DFT results

Formula	Space group	Case	Functional	Calculated energy band gap [eV]
InZn2Sb2	#139	-1.2% (110) biaxial strain	HSE12s	0.00